Calculations on ordered Cd₀.₂Zn₀.₈Te(100) surface (I4̄) (19.4 Å thin film) with HISS+SOC yield an electron affinity (EA) of 3.8 eV.